Relaxed structures from a DFT study of Cu on Ga's site at the Ga core of the Lomer edge dislocation in GaP (F-43m)

They can include metastable forms and reference structures, such as a clean host or a free molecule. Learned potentials proposed many of the starting structures, and made any amorphous part.

The defect in the dipole's cell (CuGa279P280, charge -2), relaxed in r2SCAN:
560
Lattice="19.1433 -19.3605 -1.9294 19.1434 19.3605 1.9258 0 0 15.4207" pbc="T T T"
Ga 18.975 -0.774 -0.057
Ga 19.175 -17.3 -0.001
P 17.37 -15.868 -0.002
P 21.189 -15.921 -0.002
Ga 19.66 -11.768 -0.002
Ga 23.495 -11.804 -0.002
Ga 15.914 -11.666 -0.001
Ga 12.151 -11.505 -0.001
P 25.493 -10.455 -0.003
P 21.597 -10.389 -0.003
P 10.212 -10.253 0
P 14.081 -10.26 -0.002
P 17.824 -10.335 -0.002
Ga 8.306 -6.41 -0.001
Ga 12.134 -6.408 -0.002
Ga 15.887 -6.306 0.001
Ga 19.601 -6.215 0.002
Ga 23.442 -6.205 0
Ga 27.369 -6.121 -0.003
Ga 31.32 -6.125 -0.002
P 10.217 -5.157 -0.001
P 6.468 -5.021 0
P 13.967 -5.021 -0.004
P 17.668 -4.846 -0.005
P 21.478 -4.827 -0.006
P 25.352 -4.768 -0.006
P 33.35 -4.771 -0.003
P 29.349 -4.655 -0.003
Ga 9.015 -1.184 -0.001
Ga 11.438 -1.186 -0.004
Ga 5.337 -0.786 0
Ga 15.128 -0.793 -0.016
Ga 1.477 -0.713 0.001
Ga 22.821 -0.676 -0.014
Ga 35.876 -0.669 -0.003
Ga 26.771 -0.575 -0.006
Ga 31.922 -0.575 -0.004
P 18.794 -18.648 1.927
Ga 21.401 -14.552 1.926
Ga 17.588 -14.506 1.926
P 23.41 -13.204 1.925
P 19.547 -13.14 1.926
P 15.84 -12.995 1.926
Ga 10.216 -8.961 1.927
Ga 14.074 -8.967 1.928
Ga 17.83 -8.994 1.927
Ga 21.602 -8.999 1.927
Ga 25.483 -9.025 1.926
Ga 29.348 -9.031 1.925
P 8.281 -7.701 1.928
P 12.148 -7.701 1.927
P 15.95 -7.628 1.927
P 19.697 -7.595 1.926
P 23.535 -7.617 1.925
P 27.417 -7.562 1.925
Ga 10.222 -3.877 1.927
Ga 6.591 -3.711 1.927
Ga 13.858 -3.712 1.924
Ga 17.489 -3.491 1.921
Ga 21.286 -3.461 1.923
Ga 25.213 -3.373 1.924
Ga 33.48 -3.372 1.925
Ga 29.339 -3.223 1.925
P 8.464 -2.423 1.927
P 11.978 -2.428 1.926
P 4.928 -2.126 1.928
P 15.518 -2.131 1.922
P 19.302 -2.068 1.925
P 23.146 -2.035 1.923
P 35.563 -2.033 1.925
P 27.149 -1.928 1.924
P 31.552 -1.928 1.925
Ga 7.872 1.835 1.927
Ga 12.581 1.825 1.922
Ga 3.893 2.014 1.928
Ga 16.552 1.99 1.907
Ga 20.399 2.038 1.912
Ga 24.175 2.113 1.922
Ga 34.532 2.12 1.924
Ga 27.702 2.572 1.923
Ga 31.004 2.574 1.925
P 10.213 2.984 1.927
P 5.995 3.329 1.927
P 14.44 3.329 1.924
P 18.386 3.434 1.923
P 22.196 3.489 1.925
P 25.76 3.768 1.925
P 32.947 3.771 1.925
P 29.353 4.119 1.925
Ga 8.267 7.418 1.927
Ga 12.146 7.414 1.928
Ga 16.072 7.546 1.924
Ga 19.907 7.581 1.925
Ga 23.656 7.69 1.927
Ga 27.417 7.854 1.925
P 10.208 8.885 1.928
P 14.07 8.901 1.927
P 17.97 8.97 1.927
P 21.742 9.023 1.927
P 25.487 9.102 1.927
Ga 19.973 13.138 1.926
Ga 23.696 13.052 1.926
Ga 16.111 13.15 1.927
P 18.095 14.533 1.927
P 21.908 14.522 1.926
Ga 19.175 -17.3 3.854
P 17.37 -15.868 3.854
P 21.189 -15.921 3.854
Ga 19.66 -11.771 3.854
Ga 23.496 -11.807 3.853
Ga 15.913 -11.669 3.854
Ga 12.149 -11.508 3.855
P 25.495 -10.459 3.853
P 21.598 -10.393 3.853
P 10.211 -10.254 3.855
P 14.079 -10.263 3.855
P 17.824 -10.338 3.854
Ga 8.306 -6.41 3.856
Ga 12.132 -6.409 3.855
Ga 15.883 -6.31 3.854
Ga 19.6 -6.224 3.854
Ga 23.45 -6.213 3.853
Ga 27.373 -6.126 3.853
Ga 31.321 -6.126 3.853
P 10.217 -5.157 3.855
P 6.469 -5.02 3.855
P 13.967 -5.022 3.855
P 17.668 -4.845 3.854
P 21.479 -4.834 3.853
P 25.356 -4.772 3.853
P 33.35 -4.771 3.853
P 29.351 -4.656 3.853
Ga 9.014 -1.185 3.855
Ga 11.437 -1.189 3.856
Ga 5.337 -0.786 3.856
Ga 15.119 -0.8 3.854
Ga 1.477 -0.712 3.856
Ga 18.963 -0.735 3.853
Ga 22.83 -0.679 3.854
Ga 35.876 -0.669 3.853
Ga 26.776 -0.577 3.853
Ga 31.922 -0.576 3.853
P 7.436 0.517 3.855
P 13.008 0.513 3.855
P 3.526 0.666 3.856
P 16.914 0.664 3.854
P 20.779 0.709 3.854
P 24.658 0.783 3.854
P 34.051 0.786 3.852
P 28.232 1.292 3.853
P 30.474 1.294 3.853
Ga 10.212 4.448 3.855
Ga 6.157 4.714 3.855
Ga 14.275 4.703 3.855
Ga 18.172 4.791 3.854
Ga 21.98 4.842 3.854
Ga 25.661 5.089 3.853
Ga 33.046 5.093 3.853
Ga 29.353 5.365 3.853
P 8.251 5.97 3.854
P 12.173 5.967 3.855
P 16.161 6.154 3.854
P 20.021 6.217 3.854
P 23.725 6.364 3.853
P 27.421 6.571 3.853
P 31.286 6.571 3.852
Ga 14.076 10.332 3.855
Ga 17.965 10.358 3.855
Ga 21.741 10.362 3.854
Ga 25.499 10.396 3.854
P 16.032 11.747 3.855
P 23.617 11.737 3.854
P 12.143 11.797 3.855
P 19.874 11.77 3.854
Ga 18.279 15.909 3.854
Ga 22.103 15.88 3.854
P 20.281 17.296 3.854
P 18.794 -18.648 5.782
Ga 21.4 -14.552 5.782
Ga 17.588 -14.506 5.782
P 23.409 -13.204 5.782
P 19.547 -13.14 5.782
P 15.84 -12.994 5.782
Ga 10.216 -8.961 5.783
Ga 14.074 -8.967 5.781
Ga 17.829 -8.994 5.781
Ga 21.602 -8.999 5.78
Ga 25.483 -9.026 5.78
Ga 29.348 -9.032 5.78
P 8.28 -7.702 5.783
P 12.148 -7.702 5.783
P 15.95 -7.628 5.782
P 19.697 -7.595 5.781
P 23.536 -7.617 5.781
P 27.417 -7.563 5.781
Ga 10.222 -3.876 5.784
Ga 6.591 -3.71 5.783
Ga 13.859 -3.712 5.785
Ga 17.489 -3.491 5.787
Ga 21.287 -3.462 5.783
Ga 25.213 -3.373 5.782
Ga 33.48 -3.372 5.781
Ga 29.339 -3.223 5.781
P 8.464 -2.423 5.783
P 11.978 -2.428 5.785
P 4.928 -2.126 5.784
P 15.518 -2.131 5.787
P 19.302 -2.069 5.781
P 23.146 -2.035 5.784
P 35.563 -2.033 5.78
P 27.149 -1.928 5.782
P 31.552 -1.927 5.781
Ga 7.872 1.835 5.784
Ga 12.581 1.825 5.787
Ga 3.893 2.014 5.784
Ga 16.553 1.989 5.801
Ga 20.4 2.038 5.795
Ga 24.175 2.113 5.786
Ga 34.532 2.12 5.78
Ga 27.702 2.572 5.783
Ga 31.004 2.574 5.781
P 10.213 2.984 5.783
P 5.995 3.329 5.783
P 14.441 3.329 5.786
P 18.387 3.434 5.785
P 22.196 3.489 5.783
P 25.76 3.768 5.782
P 32.947 3.771 5.78
P 29.354 4.119 5.781
Ga 8.269 7.416 5.782
Ga 12.147 7.413 5.782
Ga 16.072 7.545 5.785
Ga 19.907 7.58 5.784
Ga 23.656 7.689 5.781
Ga 27.417 7.853 5.781
P 10.209 8.884 5.781
P 14.071 8.901 5.782
P 17.971 8.97 5.782
P 21.742 9.023 5.781
P 25.486 9.102 5.78
Ga 19.973 13.138 5.782
Ga 23.697 13.053 5.782
Ga 16.112 13.15 5.783
P 18.095 14.533 5.782
P 21.909 14.522 5.782
Ga 19.175 -17.3 7.709
P 17.37 -15.868 7.709
P 21.188 -15.92 7.709
Ga 19.66 -11.768 7.709
Ga 23.494 -11.804 7.709
Ga 15.913 -11.667 7.71
Ga 12.151 -11.505 7.71
P 25.492 -10.455 7.71
P 21.596 -10.389 7.71
P 10.211 -10.254 7.71
P 14.081 -10.26 7.711
P 17.824 -10.335 7.711
Ga 8.306 -6.411 7.711
Ga 12.134 -6.408 7.711
Ga 15.887 -6.305 7.709
Ga 19.601 -6.216 7.706
Ga 23.442 -6.205 7.707
Ga 27.369 -6.122 7.709
Ga 31.32 -6.125 7.708
P 10.217 -5.158 7.711
P 6.468 -5.021 7.71
P 13.967 -5.021 7.714
P 17.669 -4.845 7.714
P 21.478 -4.828 7.713
P 25.352 -4.769 7.712
P 33.349 -4.771 7.709
P 29.349 -4.655 7.709
Ga 9.015 -1.184 7.711
Ga 11.438 -1.186 7.714
Ga 5.337 -0.786 7.711
Ga 15.129 -0.793 7.725
Ga 1.477 -0.712 7.711
Ga 22.82 -0.676 7.721
Ga 35.876 -0.669 7.708
Ga 26.771 -0.575 7.712
Ga 31.922 -0.575 7.709
P 7.436 0.517 7.711
P 13.007 0.516 7.716
P 3.526 0.666 7.711
P 16.926 0.664 7.731
P 20.774 0.702 7.718
P 24.655 0.782 7.713
P 34.051 0.786 7.708
P 28.232 1.291 7.71
P 30.474 1.295 7.709
Ga 10.207 4.452 7.711
Ga 6.155 4.714 7.711
Ga 14.266 4.711 7.715
Ga 18.172 4.785 7.726
Ga 21.98 4.846 7.715
Ga 25.66 5.089 7.711
Ga 33.047 5.094 7.708
Ga 29.353 5.365 7.71
P 8.248 5.973 7.71
P 12.166 5.973 7.708
P 16.16 6.153 7.711
P 20.018 6.217 7.709
P 23.726 6.367 7.706
P 27.42 6.57 7.709
P 31.286 6.571 7.709
Ga 14.076 10.331 7.71
Ga 17.965 10.357 7.711
Ga 21.741 10.361 7.709
Ga 25.497 10.393 7.709
P 16.032 11.746 7.71
P 23.617 11.736 7.708
P 12.143 11.797 7.71
P 19.874 11.769 7.709
Ga 18.279 15.908 7.71
Ga 22.103 15.88 7.71
P 20.281 17.296 7.709
Ga 18.976 -0.776 7.763
P 18.795 -18.648 9.637
Ga 21.4 -14.551 9.637
Ga 17.588 -14.505 9.637
P 23.408 -13.202 9.637
P 19.546 -13.139 9.637
P 15.84 -12.993 9.638
Ga 10.216 -8.961 9.638
Ga 14.077 -8.962 9.638
Ga 17.832 -8.988 9.638
Ga 21.599 -8.991 9.636
Ga 25.477 -9.018 9.637
Ga 29.346 -9.03 9.636
P 8.279 -7.703 9.638
P 12.148 -7.701 9.638
P 15.953 -7.622 9.639
P 19.696 -7.586 9.638
P 23.53 -7.607 9.639
P 27.415 -7.56 9.637
Ga 10.223 -3.875 9.639
Ga 6.59 -3.711 9.637
Ga 13.867 -3.701 9.641
Ga 17.532 -3.446 9.638
Ga 21.22 -3.414 9.623
Ga 25.192 -3.358 9.638
Ga 33.479 -3.371 9.636
Ga 29.332 -3.218 9.636
P 8.462 -2.425 9.637
P 11.978 -2.427 9.641
P 4.928 -2.126 9.639
P 15.526 -2.129 9.646
P 23.127 -2.031 9.649
P 35.563 -2.033 9.636
P 27.145 -1.928 9.638
P 31.552 -1.927 9.637
Ga 7.871 1.838 9.639
Ga 12.57 1.835 9.644
Ga 3.892 2.015 9.639
Ga 24.165 2.114 9.647
Ga 34.533 2.12 9.636
Ga 27.701 2.57 9.641
Ga 31.006 2.575 9.636
P 10.203 2.989 9.637
P 5.993 3.329 9.638
P 14.424 3.34 9.637
P 18.385 3.42 9.642
P 22.187 3.487 9.632
P 25.758 3.765 9.637
P 32.949 3.772 9.635
P 29.353 4.117 9.636
Ga 8.266 7.418 9.638
Ga 12.144 7.415 9.637
Ga 16.07 7.545 9.64
Ga 19.908 7.578 9.639
Ga 23.654 7.686 9.637
Ga 27.417 7.853 9.637
P 10.206 8.885 9.638
P 14.069 8.902 9.638
P 17.97 8.968 9.638
P 21.742 9.022 9.636
P 25.485 9.099 9.636
Ga 16.111 13.15 9.638
Ga 19.973 13.138 9.637
Ga 23.696 13.052 9.636
P 18.095 14.533 9.637
P 21.908 14.521 9.637
P 19.298 -2.008 9.724
Ga 16.532 1.983 9.692
Ga 20.407 2.006 9.691
Ga 19.175 -17.3 11.564
P 17.37 -15.867 11.564
P 21.188 -15.92 11.564
Ga 19.66 -11.767 11.564
Ga 23.493 -11.802 11.564
Ga 15.914 -11.665 11.565
Ga 12.151 -11.505 11.565
P 25.491 -10.454 11.564
P 21.596 -10.387 11.564
P 10.211 -10.254 11.565
P 14.081 -10.26 11.565
P 17.824 -10.334 11.565
Ga 8.306 -6.41 11.565
Ga 12.134 -6.406 11.565
Ga 15.894 -6.293 11.565
Ga 19.6 -6.2 11.564
Ga 23.425 -6.186 11.563
Ga 27.364 -6.118 11.564
Ga 31.317 -6.123 11.563
P 10.216 -5.158 11.565
P 6.468 -5.02 11.565
P 13.967 -5.02 11.565
P 17.67 -4.829 11.564
P 21.465 -4.8 11.563
P 25.347 -4.764 11.563
P 33.349 -4.771 11.563
P 29.346 -4.654 11.563
Ga 9.011 -1.186 11.565
Ga 11.432 -1.18 11.566
Ga 5.338 -0.785 11.566
Ga 15.154 -0.753 11.565
Ga 1.477 -0.712 11.566
Cu 18.896 -0.685 11.563
Ga 35.878 -0.669 11.563
Ga 22.762 -0.631 11.564
Ga 26.764 -0.57 11.564
Ga 31.924 -0.573 11.563
P 7.434 0.518 11.566
P 12.993 0.522 11.565
P 16.967 0.648 11.565
P 20.714 0.644 11.565
P 3.526 0.666 11.566
P 24.649 0.772 11.564
P 34.053 0.786 11.563
P 28.236 1.285 11.564
P 30.481 1.297 11.564
Ga 10.204 4.452 11.566
Ga 6.153 4.715 11.566
Ga 14.26 4.712 11.565
Ga 18.17 4.782 11.564
Ga 21.979 4.836 11.564
Ga 25.66 5.088 11.564
Ga 33.047 5.095 11.564
Ga 29.353 5.365 11.564
P 8.245 5.974 11.566
P 12.162 5.975 11.565
P 16.157 6.153 11.565
P 20.018 6.214 11.565
P 23.722 6.362 11.564
P 27.42 6.57 11.564
P 31.286 6.571 11.564
Ga 14.074 10.332 11.565
Ga 17.965 10.357 11.565
Ga 21.741 10.361 11.564
Ga 25.497 10.393 11.564
P 16.031 11.746 11.565
P 23.617 11.736 11.564
P 12.141 11.798 11.566
P 19.874 11.769 11.565
Ga 18.279 15.908 11.565
Ga 22.103 15.88 11.565
P 20.281 17.296 11.564
P 19.296 -2.008 13.404
Ga 16.532 1.984 13.437
Ga 20.407 2.008 13.438
P 18.794 -18.648 13.492
Ga 21.4 -14.551 13.492
Ga 17.588 -14.505 13.492
P 23.409 -13.202 13.491
P 19.547 -13.139 13.491
P 15.84 -12.993 13.492
Ga 10.216 -8.961 13.493
Ga 14.078 -8.962 13.492
Ga 17.832 -8.987 13.492
Ga 21.599 -8.991 13.492
Ga 25.477 -9.018 13.49
Ga 29.346 -9.03 13.491
P 8.279 -7.702 13.493
P 12.148 -7.701 13.492
P 15.953 -7.621 13.491
P 19.696 -7.586 13.49
P 23.53 -7.607 13.488
P 27.415 -7.56 13.49
Ga 10.223 -3.875 13.492
Ga 6.59 -3.711 13.494
Ga 13.867 -3.701 13.49
Ga 17.532 -3.447 13.492
Ga 21.22 -3.414 13.503
Ga 25.191 -3.358 13.489
Ga 33.479 -3.371 13.49
Ga 29.332 -3.218 13.491
P 8.463 -2.425 13.493
P 11.978 -2.427 13.49
P 4.928 -2.126 13.493
P 15.527 -2.128 13.483
P 23.127 -2.031 13.479
P 35.563 -2.033 13.49
P 27.144 -1.928 13.489
P 31.552 -1.927 13.49
Ga 7.871 1.838 13.493
Ga 12.57 1.835 13.486
Ga 3.892 2.015 13.494
Ga 24.165 2.114 13.482
Ga 34.533 2.121 13.49
Ga 27.701 2.57 13.486
Ga 31.006 2.575 13.491
P 10.203 2.989 13.494
P 5.993 3.329 13.493
P 14.424 3.34 13.494
P 18.384 3.421 13.487
P 22.188 3.488 13.497
P 25.758 3.765 13.491
P 32.949 3.772 13.492
P 29.353 4.118 13.491
Ga 8.265 7.42 13.493
Ga 12.143 7.415 13.493
Ga 16.069 7.545 13.49
Ga 19.908 7.579 13.49
Ga 23.654 7.686 13.491
Ga 27.417 7.853 13.491
P 10.206 8.886 13.494
P 14.069 8.902 13.493
P 17.97 8.969 13.492
P 21.742 9.022 13.492
P 25.485 9.099 13.491
Ga 19.972 13.138 13.492
Ga 23.696 13.052 13.491
Ga 16.111 13.15 13.493
P 18.095 14.533 13.492
P 21.908 14.521 13.492
P 7.436 0.517 15.42
P 13.007 0.516 15.414
P 3.526 0.666 15.421
P 16.924 0.664 15.398
P 20.774 0.702 15.41
P 24.655 0.782 15.416
P 34.051 0.786 15.418
P 28.232 1.291 15.417
P 30.474 1.294 15.418
Ga 10.206 4.452 15.42
Ga 6.154 4.715 15.42
Ga 14.265 4.711 15.416
Ga 18.172 4.785 15.404
Ga 21.98 4.847 15.414
Ga 25.66 5.089 15.416
Ga 33.047 5.095 15.419
Ga 29.353 5.365 15.417
P 8.247 5.973 15.421
P 12.166 5.973 15.423
P 16.16 6.153 15.419
P 20.018 6.217 15.42
P 23.726 6.367 15.422
P 27.42 6.57 15.419
P 31.286 6.571 15.418
Ga 14.074 10.332 15.42
Ga 17.965 10.357 15.419
Ga 21.741 10.361 15.419
Ga 25.497 10.393 15.419
P 16.032 11.746 15.42
P 23.617 11.736 15.419
P 12.141 11.798 15.42
P 19.874 11.769 15.42
Ga 18.279 15.908 15.42
Ga 22.103 15.88 15.419
P 20.281 17.296 15.42
